DFT results

Ru1 Ta5 W4 (P4/mmm, tetragonal) was studied in HSE06, where its density of states within about 0.4 eV of the Fermi energy equals 0.463 states/eV per atom.
Within PBEsol, a substitutional Mo atom (14-fold site) in chromium (Cr) (Pm-3n, cubic) (site fraction 1/32) is found to have a density of states within about 0.4 eV of the Fermi energy of 0.825 states/eV per atom.